First-principles data

1. Al$_{3}$Co in Pm$\bar{3}$m, uniaxial strain ∥ [111]: +1.5%: MEAM (force field) frequency of the lowest Γ-point optical mode (negative values denote imaginary frequencies) 178.3 cm⁻¹
2. B$_{3}$NP$_{2}$ in Cmc2$_{1}$: SevenNet-l3i5 (machine-learned potential) (remark: doubtful: it relaxed to a cell whose proportions differ from the given one's by over 8%) frequency of the lowest Γ-point optical mode (negative values denote imaginary frequencies) 198.9 cm⁻¹
3. Ge$_{3}$N$_{8}$Si$_{3}$ in P$\bar{6}$: r2SCAN meta-GGA frequency of the lowest Γ-point optical mode (negative values denote imaginary frequencies) 145.3 cm⁻¹
4. MoSTe in R3m, uniaxial strain ∥ [1$\bar{1}$00]: +2%: r2SCAN+D3(BJ) frequency of the lowest Γ-point optical mode (negative values denote imaginary frequencies) 164.1 cm⁻¹